Calculated properties

SCAN+rVV10 gives Ti2Ag3 (P4/nmm) a calculated E_gap of 0.00 eV.